Simulation summary

Compound & Space group & Case & Theory & Remark & Result \\
\hline
Nb3ReSe8 (niobium rhenium selenide) & - & neutral Se vacancy (site 2 of 4) in a sheet, simulation box of 36 atoms & PBEsol & - & distance between the outermost atomic planes 3.582 Å; average outward movement of the atoms coordinating the defect site -0.059 Å; displacement d_max of the most displaced host atom 0.166 Å \\
NbMo2Se6 & - & neutral Se vacancy (next to 3 Mo) in a sheet, 27-atom cell & r2SCAN & - & distance between the outermost atomic planes 3.406 Å; average outward movement of the atoms coordinating the defect site -0.024 Å; displacement d_max of the most displaced host atom 0.111 Å \\
GeS & - & neutral S vacancy in a sheet, simulation box of 32 atoms & r2SCAN & - & distance between the outermost atomic planes 1.371 Å; average outward movement of the atoms coordinating the defect site -0.306 Å; displacement d_max of the most displaced host atom 0.315 Å \\
ZrS3 (zirconium sulfide) & - & Cl substitutional on S (3-fold site) in a sheet, 4.17% Cl doping & r2SCAN & - & distance between the outermost atomic planes 5.952 Å; mean separation between the doped site and its nearest neighbour (NN) 2.616 Å; ΔA_atom/A_atom -0.692 % \\
SnTiO3 (tin titanium oxide) & - & neutral Sn antisite on the Ti site in a sheet, simulation box of 30 atoms & PBEsol & - & distance between the outermost atomic planes 4.428 Å; average outward movement of the atoms coordinating the defect site 0.097 Å; displacement d_max of the most displaced host atom 0.098 Å \\
C2N2H5Cl & No. 36 & freestanding sheet, 1 monolayer & HSE06+D3 & - & distance between the outermost atomic planes 2.826 Å; lattice constant a 5.309 Å; b-axis length 8.876 Å \\
YHBrI & - & neutral H vacancy in a sheet, simulation box of 36 atoms & HSE06 & - & distance between the outermost atomic planes 4.031 Å; average outward movement of the atoms coordinating the defect site 0.066 Å; displacement d_max of the most displaced host atom 0.066 Å \\
Sn4HfS9Se & - & neutral S vacancy (site 2 of 9) in a sheet, simulation box of 30 atoms & HSE06 & - & distance between the outermost atomic planes 3.627 Å; average outward movement of the atoms coordinating the defect site 0.168 Å; displacement d_max of the most displaced host atom 0.546 Å \\
Bi5SbS3Te6 & - & neutral S vacancy (site 2 of 3) in a sheet, simulation box of 30 atoms & r2SCAN & - & distance between the outermost atomic planes 7.722 Å; average outward movement of the atoms coordinating the defect site -0.094 Å; displacement d_max of the most displaced host atom 0.561 Å \\
WSnS2Se2 & - & Te substituting for Se (2-fold site) in a sheet, 12.5% Te & r2SCAN & - & distance between the outermost atomic planes 3.399 Å; average distance from the impurity site to the 2 nearest atoms 2.768 Å; ΔA_atom/A_atom 1.472 % \\
SnTaSSe3 & - & Bi substitutional on Se (next to 1 Sn and 2 Ta) in a sheet, 16.7% Bi doping & r2SCAN & - & distance between the outermost atomic planes 3.844 Å; average distance from the impurity site to the 3 nearest atoms 2.896 Å; ΔA_atom/A_atom 2.909 % \\
TlCuSe (thallium copper selenide) & No. 129 & freestanding sheet, 1 monolayer & r2SCAN+rVV10 & doubtful: two programs disagree under rev-vdW-DF2 & distance between the outermost atomic planes 5.942 Å; lattice constant a 3.960 Å \\
ZnBi2F12 (zinc bismuth fluoride) & - & O substitutional on F (site 2 of 6) in a sheet, 2.78% O doping & HSE06 & - & distance between the outermost atomic planes 7.616 Å; average distance from the impurity site to the 2 nearest atoms 2.103 Å; ΔA_atom/A_atom -0.034 % \\
LaH2I & No. 164 & freestanding sheet, 1 monolayer & HSE06+D3 & - & distance between the outermost atomic planes 7.875 Å; lattice constant a 4.089 Å \\
H3OBr & - & neutral Br vacancy in a sheet, simulation box of 35 atoms & HSE06 & - & distance between the outermost atomic planes 0.921 Å; average outward movement of the atoms coordinating the defect site -0.398 Å; displacement d_max of the most displaced host atom 0.423 Å \\
alpha-TiCl3 & R-3 & sheet, 1 layer & r2SCAN+D3(BJ) & - & distance between the outermost atomic planes 2.780 Å \\
Zr2TiS6 (zirconium titanium sulfide) & - & neutral Zr vacancy in a sheet, simulation box of 27 atoms & r2SCAN & - & distance between the outermost atomic planes 3.058 Å; average outward movement of the atoms coordinating the defect site -0.293 Å; displacement d_max of the most displaced host atom 1.881 Å \\
Zr3S2Se4 & - & neutral Zr vacancy (next to 4 S and 2 Se) in a sheet, simulation box of 27 atoms & r2SCAN & - & distance between the outermost atomic planes 3.643 Å; average outward movement of the atoms coordinating the defect site 0.365 Å; displacement d_max of the most displaced host atom 1.665 Å \\
Sn2HfS3Se3 & - & neutral S vacancy (next to 1 Hf and 2 Sn) in a sheet, simulation box of 27 atoms & r2SCAN & - & distance between the outermost atomic planes 3.325 Å; average outward movement of the atoms coordinating the defect site 0.325 Å; displacement d_max of the most displaced host atom 0.440 Å \\
In2PbF4 & - & neutral Pb vacancy in a sheet, 28-atom cell & r2SCAN & - & distance between the outermost atomic planes 5.790 Å; average outward movement of the atoms coordinating the defect site 0.257 Å; displacement d_max of the most displaced host atom 0.614 Å \\
HCdOF & - & (010) film, about 11 Å thick (on the ordered crystal's own axes), with Br for the outermost F & PBEsol & - & distance between the outermost atomic planes 11.38 Å; first-neighbor distance from a substitutional site to the film's host atoms 2.221 Å \\
PtVMoSe6 & - & neutral Se vacancy (next to 2 Mo and 1 V) in a sheet, 27-atom cell & PBEsol & - & distance between the outermost atomic planes 3.680 Å; average outward movement of the atoms coordinating the defect site 0.090 Å; displacement d_max of the most displaced host atom 0.146 Å \\
H2P2ZrO6 & No. 147 & freestanding sheet, 1 monolayer & r2SCAN+D3(BJ) & - & distance between the outermost atomic planes 6.062 Å; lattice constant a 5.357 Å \\
HfSeTe & - & neutral Hf vacancy (next to 4 Se and 2 Te) in a sheet, simulation box of 27 atoms & r2SCAN & - & distance between the outermost atomic planes 4.110 Å; average outward movement of the atoms coordinating the defect site 0.319 Å; displacement d_max of the most displaced host atom 1.241 Å \\
Ba2OHI & - & (100)-oriented film, ≈12-Å-thick layer with the outermost Ba substituted by Sr, indices in the ordered crystal's lattice basis & PBEsol & - & distance between the outermost atomic planes 9.970 Å; first-neighbor distance from a substitutional site to the film's host atoms 2.303 Å \\
Bi4Sb2SeTe8 & - & neutral Se antisite on the Sb site in a sheet, simulation box of 30 atoms & r2SCAN & - & distance between the outermost atomic planes 7.607 Å; average outward movement of the atoms coordinating the defect site 0.140 Å; displacement d_max of the most displaced host atom 0.522 Å \\
ZrSHBr & R3m & sheet, 4 layers & r2SCAN+D3(BJ) & - & distance between the outermost atomic planes 23.51 Å; mean spacing of neighbouring layers 6.662 Å \\
Zr4SnSe10 & - & neutral Se vacancy (site 4 of 5) in a sheet, 30-atom cell & r2SCAN & - & distance between the outermost atomic planes 3.800 Å; average outward movement of the atoms coordinating the defect site 0.167 Å; displacement d_max of the most displaced host atom 0.442 Å \\
PtHfS3Se & - & P substitutional on Se in a sheet, 16.7% P doping & HSE06 & - & distance between the outermost atomic planes 3.066 Å; average distance from the impurity site to the 3 nearest atoms 2.467 Å; ΔA_atom/A_atom 0.185 % \\
Ti2Hf3S4Se6 & - & neutral Ti vacancy (next to 4 S and 2 Se) in a sheet, simulation box of 30 atoms & r2SCAN & - & distance between the outermost atomic planes 3.462 Å \\
HfNbSn2S8 (hafnium niobium tin sulfide) & - & neutral Sn vacancy (site 2 of 2) in a sheet, simulation box of 36 atoms & r2SCAN & - & distance between the outermost atomic planes 3.372 Å; average outward movement of the atoms coordinating the defect site 0.142 Å; displacement d_max of the most displaced host atom 0.470 Å \\
Si2Te & - & neutral Si vacancy (next to 2 Si and 2 Te) in a sheet, simulation box of 24 atoms & r2SCAN & - & distance between the outermost atomic planes 7.395 Å; average outward movement of the atoms coordinating the defect site -0.344 Å; displacement d_max of the most displaced host atom 1.618 Å \\